Calculated properties

[CCSD(T)//ωB97X-D3(BJ)] the gas-phase ion-pair formation e⁻ + ScEt2(NH2) → ScEt(NH2)⁺ (rearranged) + C2H5⁻ + e⁻ (remark: not checked against measurements): thermochemical onset at 0 K = 8.74 eV
[PBEsol at r²SCAN's lattice] monoclinic ZrO2 (P21/c), interstitial O next to interstitial O, charge +1, at a 3-fold site of O, C1 symmetry: d_min(O–O) at the defect = 1.393 Å, bond length O–O, 2nd shortest at the defect = 1.466 Å
[r²SCAN+rVV10] otherwise uncovered (110) surface of InAs, reaction Al(CH3)2* → AlCH3* + CH3* (decomposition of an adsorbed fragment; the group's CH3 moves to a surface In atom that is bonded to its site, and its Al atom bonds to a surface As atom that is two bonds from its site) at two bonded surface atoms (In-CH3 and As-Al(CH3)2), 1.57 nm² supercell (remark: the surface rearranged as it relaxed): Bader partial charge of the reacting arsenic atom at the transition state = -1.23 e, Bader partial charge of the reacting indium atom at the transition state = 0.85 e, Bader partial charge of the reacting aluminum atom at the transition state = 2.17 e, Bader partial charge of the reacting carbon atom at the transition state = -0.43 e
[r²SCAN+rVV10] a rearranged form of amorphous SiO2 with free OH, after adsorbing 2.8 HCl per nm², 1.45 nm² cell (remark: a rebuilt layer, which a real surface needn't reach; one patch of a glass that a learned potential made): E_vac(modified) − E_vac(unmodified), each relative to the potential deep in the slab = 0.33 eV
[DFT-r2SCAN] orthorhombic Ca2Pt2Cd (Immm) (remark: not checked against measurements): EPC constant λ = 0.247, λtr along the a axis = 0.257, b-axis transport EPC constant = 0.247, transport electron-phonon coupling constant λtr along c = 0.221, ω_log = 10.7 meV
[PBEsol ΔSCF on r²SCAN+rVV10 geometries] hydroxylated monoclinic HfO2(001), with 7.6 bridging OH per nm², N atom (in C8H26N4Zr; bonded to H, 2 C and Zr; donating an H bond to O; one of 2 alike) of reacted Zr(NMe2)4 (turned into C8H26N4Zr (with H2 from the slab, on O)), coverage 0.95 per nm² (remark: its lab check passed, but had no case like this; other products may be lower): EB(N 1s) (adsorbate-free surface E_vac = 0, calibrated to one experimental line) = 404.55 eV
[DFT-r2SCAN] amorphous In-Ga-Zn-O (In:Ga:Zn = 2:1:2), O atom (bonded to 2 In and 1 Zn; 3.01 Å from the defect) at interstitial H (charge -1; as H on metal; nearest metals Zn at 1.6 Å, In at 2.1 Å, In at 2.6 Å, In at 3.0 Å and In at 3.4 Å) (remark: not checked against measurements; a learned potential made the glass; usually not the lowest form at this charge; without the cell's charged background, about 0.2 eV higher per unit of positive charge; with the core hole its sign may differ): O 1s BE shift (initial state only) vs. mean O BE of the defect-free film = -0.42 eV, initial-state O 1s core-level binding energy shift relative to the same atom in the defect-free structure = -0.20 eV
[RPBE//r²SCAN+rVV10] bare GaAs(110), etch step CH2F2(g) → CH2F (on 1 As) + F (on 1 Ga) (CH2F2 breaking its C-F bond), 1.35 nm² cell (remark: not checked against measurements): adsorption energy ΔE_ads of the unreacted species (more negative = more strongly bound) = 0.12 eV, ΔE_rxn from isolated reactants to product = -0.36 eV
[r²SCAN-D4/SMD//B3LYP-D4] Si-O bond breaking by acid hydrolysis (H3O⁺, aqueous) in the SiF3-OSi(OH)3 cluster model of SiO2, no further explicit solvent waters, etchant at 1 M, associative pathway (remark: this method missed its lab check; the change with temperature is unreliable; with so few waters the barrier may be far off): log₁₀(k_TST/s⁻¹) per bond (80 °C, [etchant] = 1 M) = -4.3, log₁₀(k_TST/s⁻¹) per bond (160 °C, [etchant] = 1 M) = -2.2
[r²SCAN+rVV10] clean GaAs(110) surface under +3.0% in-plane strain, neutral Si atom on Ga's site, 1.44 nm² supercell (remark: this method missed its lab check; includes a rearrangement of the surface): segregation energy from the sixth atomic layer to the third atomic layer, negative if favourable = -0.26 eV
[RPBE ΔSCF on r²SCAN+rVV10 geometries] bare Al(111), surface Al atom (bonded to 6 Al, and to 2 O of the adsorbate; 0.2 Å above the adsorbate-free surface's top heavy atom) beside reacted RuO4 (split into O3Ru (on Al) and O (on Al)), coverage 0.91 per nm² (remark: its lab check passed, but had no case like this; other products may be lower): Al 2p3/2 core-level binding energy relative to EF (calibrated against one experimental peak) = 73.49 eV, Al 2p3/2 BE shift from the substrate signal = 0.85 eV
[DFT-r2SCAN] amorphous Ga-Zn oxide (Ga:Zn = 2:1), Zn atom (bonded to 4 O; 3.76 Å from the defect) at an O vacancy (charge 0; the missing O was bonded to 2 Ga and 2 Zn; nearest metals Zn at 2.1 Å, Ga at 2.2 Å, Ga at 2.2 Å, Zn at 2.3 Å and Ga at 3.5 Å) (remark: not checked against measurements; a learned potential made the glass; with the core hole its sign may differ): Zn 1s BE shift (initial state only) vs. mean Zn BE of the defect-free film = -0.22 eV, initial-state Zn 1s core-level binding energy shift relative to the same atom in the defect-free structure = 0.32 eV
[DD-RSH-CAM] monoclinic Al7BN8 (Cm), substitutional Ni impurity at the Al site, alloy with ordered site occupancy, 4b crystallographic site with 4 adjacent nitrogen atoms, 1.90 Å away on average (remark: a charge may not be stable; this method missed its lab check): upper limit of the stable charge-state range = 3 e
[PBEsol ΔSCF on HSE06 geometries] Si3N4 on the polar faces of Al0.25Ga0.75N, Si atom (bonded to 4 N at 1.71 to 1.87 Å; 1.9 Å from the defect's centre; 1.2 Å into the amorphous Si3N4 from the interface at the N face (000-1) of Al0.25Ga0.75N) at an N dangling bond (backed by two Ga and one Al) (charge -1; 0.7 Å into the Al0.25Ga0.75N from the interface at the N face (000-1) of Al0.25Ga0.75N) in a stack (remark: atoms' shifts narrowly missed their lab check; one small model of the interface; the defect has rebonded away from its first site; the frozen core made Si's shifts 12% too large in test molecules): ΔEB(Si 2p) referenced to the average line position inside the a-Si3N4 layer without the defect = -0.53 eV, initial-state component of the Si 2p binding-energy shift, referenced to the average peak position inside the pristine a-Si3N4 = -0.45 eV, final-state term in ΔEB(Si 2p), taking the interior mean of the defect-free amorphous Si3N4 as zero = -0.08 eV
[DFT-HSE06] sapphire (Al2O3), Co at an interstitial site, +2 charge state, S = 3/2, near-Ci symmetry: total net spin on aluminum atoms = -0.01 electrons, total net spin on cobalt atoms = 2.61 electrons, total net spin on oxygen atoms = 0.40 electrons
[DFT-r2SCAN] cubic Mo (Im-3m), Ru_Mo–F_Mo pair (with F off-center), cell with 108 lattice sites, actual separation 3.45 Å, nominal site separation 2.73 Å, no bridging host atom, F 5-fold coordinated to Mo: relaxation volume difference ΔΩ_rel (pair minus sum of isolated defects) = -0.2 Å³, largest displacement among the host lattice atoms = 0.10 Å, QTAIM atomic charge q(Ru) = -0.79 e, shortest Ru-Mo interatomic distance = 2.68 Å, off-center displacement of Ru = 0.03 Å, QTAIM atomic charge q(F) = -0.79 e
[DFT-r2SCAN] cubic Ta (Im-3m), migration of the Pd interstitial: QB(Pd, TS) from Bader charge analysis = -1.50 e, magnetic moment of Pd at the transition state = 0 Bohr magnetons, relaxation volume at the saddle point = 24.0 Å³, minimum Pd-Ta distance at the transition state = 2.36 Å
[collision-limit rate theory on PBE0-D3(BJ)//ωB97X-D3(BJ)] vapor-phase ligand metathesis of TaHCl4 with AlH3 giving TaH2Cl3 and AlH2Cl (remark: not checked against measurements; no saddle was found, and the real rate may be far lower; one step's saddle wasn't found in DFT; the pair may be trapped as a complex): log10 of an upper bound on the high-pressure-limit rate coefficient in cm³ molecule⁻¹ s⁻¹ at 100 °C = -9.4, log10 of an upper bound on the high-pressure-limit rate coefficient in cm³ molecule⁻¹ s⁻¹ at 200 °C = -9.3, log10 of an upper bound on the high-pressure-limit rate coefficient in cm³ molecule⁻¹ s⁻¹ at 300 °C = -9.3, log10 of an upper bound on the high-pressure-limit rate coefficient in cm³ molecule⁻¹ s⁻¹ at 400 °C = -9.3
[harmonic transition-state theory on RPBE//rev-vdW-DF2] reaction Al(N(CH3)2)(Me-amd)* → Al(N(CH3)2)* + Me-amd* on Al-terminated Ni2Al3(10-11), Me-amd: N,N'-dimethylacetamidinate: log10(k1/s⁻¹), forward step, T = 200 °C = 7.7, log10(k1/s⁻¹), forward step, T = 300 °C = 8.8, log10(k1/s⁻¹), forward step, T = 400 °C = 9.5, log10 kb (s⁻¹ per site, unit coverages) at 300 °C = 5.7
[LAK with a full core hole on r²SCAN geometries] amorphous InGaZnO4 quenched at 270 K/ps, O atom (neighbours Ga at 1.86 Å (which has 4 O), Ga at 1.90 Å (4 O), Zn at 2.10 Å (4 O)), quenched structure 8, no defects, broadening of 1 eV, energy axis shifted so the ZnO peak matches experiment (remark: not checked against measurements; a learned potential made the glass): O K-edge σ_abs at peak 1 of 2 = 1.03 Mb, σ_abs at O K-edge peak 2 of 2 = 1.05 Mb
[HSE06 on r²SCAN geometries] hexagonal GaN (P63mc), Ca replacing Ga at an edge-type threading dislocation with an a-type Burgers vector, Burgers vector 1/3⟨11-20⟩, line along [0001], glide plane (1-100), core structure: 5/7 ring, one defect per 10.4 Å of line (remark: the same calculation in r2SCAN missed its lab check in Si): binding energy of the defect to the dislocation, positive for attraction, Fermi level 51% of the way from VBM to CBM, charge state 0 at the core vs -1 in the bulk = 2.19 eV, defect–dislocation binding energy for q = 0, positive for attraction = 3.57 eV, defect–dislocation binding energy for q = -1, positive for attraction = 2.03 eV
[RPBE//rev-vdW-DF2] splitting of surface-bound CH3CHCH2 into surface-bound CH3CHCH and one hydrogen adatom on the silicon/titanium-terminated (131) face of C54 TiSi2 (a-axis shortest, c-axis longest): forward barrier Ea,fwd, referenced to the adsorbed reactant = 1.10 eV, apparent activation energy relative to the gas-phase reactant = 0.66 eV
[ωB97X-D3(BJ)] insertion channel of the gas-phase SiHCl + HfI4 reaction leading to Hf(SiHClI)I3 (remark: the bond is only partly broken in the product): Hirshfeld charge of the hafnium atom in the product = 0.32 e, Hirshfeld charge of the silicon atom in the product = 0.15 e
[rev-vdW-DF2//r²SCAN+rVV10] EtOH adsorbed on Ge(111), with one Cl on each top Ge atom, non-dissociative adsorption, θ = 0.80 nm⁻² (remark: not checked against measurements): energy of adsorption, negative when adsorption is favorable = -0.22 eV